Simulation summary

Formula, Case, Functional, Remark, Result
bare Cu(111), "dicarbonyl(cyclopentadienyl)cobalt adsorbed, 0.88 nm² cell", r2SCAN+rVV10, a structure isn't fully relaxed, molecular adsorption energy (negative if bound) -1.34 eV
OH-terminated amorphous SiO2 (4.1 OH nm⁻²), "tricarbonyl(trimethylenemethane)ruthenium adsorbed on a full inhibitor layer of (dimethylamino)dimethyl(octyl)silane (bound by SiMe2(nOct)(NMe2) + H* → SiC10H23* + C2H7N; 2.8 per nm²), cell footprint 1.45 nm²", transition-state theory on ωB97M-V//r2SCAN+rVV10, not checked against measurements; one patch of a glass that a learned potential made; the slab has a lower form; with estimated vibrations, Arrhenius activation energy of molecular desorption (250 °C) 0.75 eV; log10 of the rate constant of molecular desorption in s⁻¹ (150 °C) 8.6; log10 of the rate constant of molecular desorption in s⁻¹ (250 °C) 10.3; log10 of the rate constant of molecular desorption in s⁻¹ (350 °C) 11.5
"amorphous Ta2O5 with 4.7 OH per nm², carrying the product of O-H* + Mo(C6H6)2 → O-Mo(C6H6)(C6H6·H)*", "reaction Mo(C6H6)(C6H6·H)* + H2 → MoH(C6H6)* + C6H6·H2, 1.27 nm² cell", r2SCAN+rVV10, not checked against measurements; one patch of a glass that a learned potential made; the slab has a lower form, "reaction energy (from the separated reactants to the adsorbed products) -0.59 eV; reaction energy (from the separated reactants to the separated products) 1.64 eV; reaction energy (from the separated reactants to the separated products, with the surface annealed) 1.32 eV; desorption energy of the gaseous product 2.23 eV"
OH-terminated amorphous Al2O3 (7.2 OH nm⁻²), "reaction SiPh(OMe)3 → SiPh(OMe)2* + OMe* (with one of the surface's OH pulled off it and onto the Si, so that the unit has no bond to the surface; SiPh(OMe)3 = trimethoxy(phenyl)silane), cell footprint 2.22 nm²", rev-vdW-DF2//r2SCAN+rVV10, r2SCAN+rVV10 missed its lab check on barriers; a higher saddle may lie on the way; one patch of a glass that a learned potential made; the slab has a lower form, activation barrier (from the adsorbed state) 1.08 eV; transition-state energy (relative to the separated reactants) -0.40 eV
OH-terminated amorphous HfO2 (6.7 OH nm⁻²), "reaction C2H5S* + H2O → EtSH + OH* at a full inhibitor layer of ethanethiol (bound by EtSH + OH* → C2H5S* + H2O; 3.3 per nm²), supercell area 1.19 nm², p_gas = 10 Pa", transition-state theory on ωB97M-V//r2SCAN+rVV10, r2SCAN+rVV10 missed its lab check on layers' densities and losses; one patch of a glass that a learned potential made; the reference surface relaxed to a lower form; the saddle may be that of another motion, Arrhenius activation energy of the reaction from the adsorbed state (250 °C) 0.72 eV; log10 of the rate constant of the reaction from the adsorbed state in s⁻¹ (250 °C) 4.5; log10 of the reverse rate constant in s⁻¹ (250 °C) 4.7; log10 of the reaction probability per collision (250 °C) -5.6
"Ru(0001), with a quarter layer of O in hcp hollows (2×2)", "reaction [C4H9S]* + HfCl4 → Cl* + [C4H9S]HfCl3* at a full inhibitor layer of butanethiol (bound by BuSH → C4H9S* + ½ H2; 5.7 per nm²), less one molecule per cell,, 1.76 nm² cell", rev-vdW-DF2//r2SCAN+rVV10, not checked against measurements; the reference layer relaxed to a lower form, reaction energy (from the separated reactants to the adsorbed products) 0.05 eV; reaction energy (from the separated reactants to the separated products) 1.80 eV
clean (110) surface of tungsten, "Si2Cl6 adsorbed on a full inhibitor layer of aniline (bound by aniline → C6H6N* + ½ H2; 2.7 per nm²), less one molecule per cell,, supercell area 1.48 nm², p_gas = 10 Pa", transition-state theory on r2SCAN+rVV10, not checked against measurements; with estimated vibrations, "log10 of the equilibrium fractional coverage by the intact molecule, ignoring reactions (400 °C) -7.8"
bare (001) face of TiSi2 in the C54 structure (Strukturbericht notation), "reaction MoCl5 → MoCl4* + Cl* at a full inhibitor layer of bis(dimethylamino)dimethylsilane (bound by SiMe2(NMe2)2 → SiC4H12N* + C2H6N*; 1.3 per nm²), cell footprint 1.57 nm²", r2SCAN+rVV10, "not checked against measurements; other bonds change too; the inhibitors move aside, over an unknown barrier; the slab has a lower form", reaction energy (from the separated reactants to the adsorbed products) -5.78 eV
2×1 reconstruction of Si(100) with one OH and one H coadsorbed on each dimer and OH at the same end of every dimer in a row, "reaction Si-H* + Ru(tmm)(CO)3 → Si-Ru(CO)3(tmm·H)* (Ru(tmm)(CO)3 = tricarbonyl(trimethylenemethane)ruthenium) at a full inhibitor layer of (dimethylamino)trimethylsilane (bound by SiMe3(NMe2) + H* → SiC3H9* + C2H7N; 3.4 per nm²), less one molecule per cell,, supercell area 1.18 nm², p_gas = 10 Pa", transition-state theory on r2SCAN+rVV10, "not checked against measurements; the product can fall back, so it assumes a further step that takes 1 s; with estimated vibrations", "log10 of the net rate per site in s⁻¹, ignoring competing reactions (150 °C) -27.8; log10 of the net rate per site in s⁻¹, ignoring competing reactions (250 °C) -24.3; log10 of the net rate per site in s⁻¹, ignoring competing reactions (350 °C) -22.7"
4H-SiC(0001) with 1 ML of OH (one atop each surface Si), "reaction O-H* + Hf(MeCp)2Me(OMe) → O-Hf(MeCp)2Me* + MeOH (Hf(MeCp)2Me(OMe) = methoxo(methyl)bis(methylcyclopentadienyl)hafnium), supercell area 0.98 nm², p_gas = 10 Pa", transition-state theory on HSE06-D3(BJ)//r2SCAN+rVV10, r2SCAN+rVV10 missed its lab check on sticking probabilities; on the hexagonally stacked one of this polytype's two terraces; with estimated vibrations, "log10 of the net rate per site in s⁻¹, ignoring competing reactions (150 °C) -15.1; log10 of the net rate per site in s⁻¹, ignoring competing reactions (250 °C) -13.1; log10 of the net rate per site in s⁻¹, ignoring competing reactions (350 °C) -11.7; log10 of the net rate per site in s⁻¹, ignoring competing reactions (450 °C) -10.7"
clean TiN (100) facet, "reaction [C6H6N]* + AlHMe2 → Me* + [C6H6N]AlHMe* (AlHMe2 = hydridodimethylaluminium) at a full inhibitor layer of aniline (bound by aniline → C6H6N* + ½ H2; 4.5 per nm²), less one molecule per cell,, cell footprint 1.78 nm²", optB88-vdW//r2SCAN+rVV10, "not checked against measurements; a lower path may exist; its electronic state is in doubt; the top may be a constrained point on the way into the layer; the top of the way in, as none of the reaction's own was located", transition-state energy (relative to the separated reactants) -0.35 eV
a-WO3 surface (4.1 OH nm⁻²) representing the native oxide of tungsten, "HfCl4 adsorbed on a full inhibitor layer of butylphosphonic acid (bound by BuPO3H2 + OH* → PC4H10O3* + H2O; 1.4 per nm²), less one molecule per cell,, cell footprint 1.46 nm²", transition-state theory on ωB97M-V//r2SCAN+rVV10, not checked against measurements; one patch of a glass that a learned potential made; with estimated vibrations, Arrhenius activation energy of molecular desorption (250 °C) 1.22 eV; log10 of the rate constant of molecular desorption in s⁻¹ (150 °C) 2.7; log10 of the rate constant of molecular desorption in s⁻¹ (250 °C) 5.5; log10 of the rate constant of molecular desorption in s⁻¹ (350 °C) 7.4